Calculated properties

SiF<sub>3</sub>(SiH<sub>2</sub>CH<sub>3</sub>) + HF → SiH<sub>3</sub>(CH<sub>3</sub>) + SiF<sub>4</sub> (in water), purely implicit solvation in pure water, undissociated molecules at 1 M
functional: ωB97M-V/C-PCM//B3LYP-D4
remark: checked against only a few measurements
ΔG<sub>rxn</sub> at 25 °C: -132.8 kJ/mol

Si(NH<sub>2</sub>)<sub>3</sub>(SiH<sub>3</sub>) + H<sub>2</sub>O<sub>2</sub> → Si(NH<sub>2</sub>)<sub>3</sub>(OSiH<sub>3</sub>) + H<sub>2</sub>O (in water), purely implicit solvation in pure water, undissociated molecules at 1 M
functional: ωB97M-V/SMD//B3LYP-D4
remark: checked against only a few measurements
ΔG<sub>rxn</sub> at 25 °C: -547.3 kJ/mol
electronic reaction energy ΔE: -570.3 kJ/mol

the aqueous reaction H2O2 + AlCl2(AsH2)(H2O) → H2O + AlCl2(OAsH2)(H2O), undissociated molecules at 1 mol/L in pure water, no explicit solvent
functional: LC-ωPBE-D3(BJ)/SMD//B3LYP-D4
remark: checked against only a few measurements
ΔG<sub>rxn</sub> at 25 °C: -389.0 kJ/mol

conversion of Sc(OH)<sub>2</sub>(NHScF(OH)(H<sub>2</sub>O))(H<sub>2</sub>O) into Sc(OH)<sub>2</sub>(NH<sub>2</sub>)(H<sub>2</sub>O) and ScF(OH)<sub>2</sub>(H<sub>2</sub>O) by reaction with H<sub>2</sub>O in water, purely implicit solvation in pure water, undissociated molecules at 1 M
functional: DLPNO-CCSD(T)/CBS//B3LYP-D4 plus ωB97M-V/SMD solvation
remark: checked against only a few measurements
ΔG<sub>rxn</sub> at 25 °C: -46.9 kJ/mol

the aqueous reaction SiH2F(SiH3) + S(O)2(OH)(OOH) → SiH2F(OSiH3) + H2SO4, undissociated molecules at 1 mol/L in pure water, no explicit solvent
functional: r2SCAN-D4/SMD//B3LYP-D4
remark: checked against only a few measurements
ΔG<sub>rxn</sub> at 25 °C: -538.7 kJ/mol

the aqueous reaction H2O + Ge(OH)(OGeH3)3 → GeH3(OH) + Ge(OH)2(OGeH3)2, undissociated molecules at 1 mol/L in pure water, no explicit solvent
functional: LC-ωPBE-D3(BJ)/SMD//B3LYP-D4
remark: checked against only a few measurements
ΔG<sub>rxn</sub> at 25 °C: 1.1 kJ/mol

the aqueous reaction HOOCCOOH + Ge(OH)3(OGe(OH)3) → Ge(OH)3(OC(O)(C(O)(OH))) + Ge(OH)4, undissociated molecules at 1 mol/L in pure water, no explicit solvent
functional: LC-ωPBE-D3(BJ)/SMD//B3LYP-D4
remark: checked against only a few measurements
ΔG<sub>rxn</sub> at 25 °C: 5.7 kJ/mol

transformation of Si(OH)<sub>3</sub>(SiH(SiH<sub>3</sub>)<sub>2</sub>) into Si(OH)<sub>4</sub> and SiH<sub>2</sub>(SiH<sub>3</sub>)<sub>2</sub> by reaction with H<sub>2</sub>O under aqueous conditions, purely implicit solvation in pure water, undissociated molecules at 1 M
functional: r2SCAN-D4/SMD//B3LYP-D4
remark: checked against only a few measurements
ΔG<sub>rxn</sub> at 25 °C: -115.2 kJ/mol

aqueous-phase reaction [SiH<sub>2</sub>(OH)(BH<sub>3</sub>)]⁻ + NH<sub>2</sub>OH → [BH<sub>4</sub>]⁻ + SiH<sub>2</sub>(OH)(ONH<sub>2</sub>), purely implicit solvation in pure water, undissociated molecules at 1 M
functional: ωB97M-V/C-PCM//B3LYP-D4
remark: checked against only a few measurements; continuum solvation is poor at so high a charge
ΔG<sub>rxn</sub> at 25 °C: -86.7 kJ/mol

transformation of SnF<sub>3</sub>(OSi(OH)<sub>3</sub>) into Si(OH)<sub>4</sub> and SnF<sub>3</sub>Cl by reaction with HCl under aqueous conditions, purely implicit solvation in pure water, undissociated molecules at 1 M
functional: DLPNO-CCSD(T)/CBS//B3LYP-D4 plus ωB97M-V/SMD solvation
remark: checked against only a few measurements
ΔG<sub>rxn</sub> at 25 °C: -50.8 kJ/mol

the aqueous reaction SiF3(SiH3) + S(O)2(OH)(OOH) → SiF3(OSiH3) + H2SO4, undissociated molecules at 1 mol/L in pure water, no explicit solvent
functional: DLPNO-CCSD(T)/CBS//B3LYP-D4 plus ωB97M-V/SMD solvation
remark: checked against only a few measurements
ΔG<sub>rxn</sub> at 25 °C: -567.8 kJ/mol

the aqueous reaction H15FSi10 (SMILES F[SiH]1[SiH]2[SiH2][SiH]3[SiH2][SiH]([SiH2]2)[SiH2][SiH]1[SiH2]3) + HOCl → HCl + H15FOSi10 (SMILES F[SiH]1O[SiH]2[SiH2][SiH]3[SiH2][SiH]([SiH2]2)[SiH2][SiH]1[SiH2]3), undissociated molecules at 1 mol/L in pure water, no explicit solvent
functional: PBE0-D3(BJ)/SMD//B3LYP-D4
remark: checked against only a few measurements
ΔG<sub>rxn</sub> at 25 °C: -390.7 kJ/mol

the aqueous reaction SiF3(N(CH3)(SiH3)) + HF → SiH3(NHCH3) + SiF4, undissociated molecules at 1 mol/L in pure water, no explicit solvent
functional: r2SCAN-D4/SMD//B3LYP-D4
remark: checked against only a few measurements; the continuum hydrates HF too weakly
ΔG<sub>rxn</sub> at 25 °C: -53.7 kJ/mol

H<sub>2</sub>O + GeF(OH)(GeH<sub>3</sub>)<sub>2</sub> → GeH<sub>4</sub> + GeF(OH)<sub>2</sub>(GeH<sub>3</sub>) (in water), purely implicit solvation in pure water, undissociated molecules at 1 M
functional: r2SCAN-D4/SMD//B3LYP-D4
remark: checked against only a few measurements
ΔG<sub>rxn</sub> at 25 °C: -24.4 kJ/mol

Si(OH)(CH<sub>3</sub>)(OSiH<sub>3</sub>)<sub>2</sub> + S(O)<sub>2</sub>(OH)(OOH) → Si(OH)(OCH<sub>3</sub>)(OSiH<sub>3</sub>)<sub>2</sub> + H<sub>2</sub>SO<sub>4</sub> (in water), purely implicit solvation in pure water, undissociated molecules at 1 M
functional: PBE0-D3(BJ)/SMD//B3LYP-D4
remark: checked against only a few measurements
ΔG<sub>rxn</sub> at 25 °C: -337.9 kJ/mol

reaction of H<sub>3</sub>PO<sub>4</sub> with SiF<sub>2</sub>(OH)(CH<sub>2</sub>SiH<sub>3</sub>) in aqueous solution to form SiH<sub>3</sub>(CH<sub>3</sub>) and SiF<sub>2</sub>(OH)(OP(O)(OH)<sub>2</sub>), purely implicit solvation in pure water, undissociated molecules at 1 M
functional: ωB97M-V/C-PCM//B3LYP-D4
remark: checked against only a few measurements
ΔG<sub>rxn</sub> at 25 °C: -72.9 kJ/mol